Simulation summary

tetragonal LaRh2Si2N (space group I4/mmm)
functional: HSE06
energy of formation: -1.33 eV per atom